LaY4Se6 [Cmcm] / HSE06 / calculated band gap 0.0 eV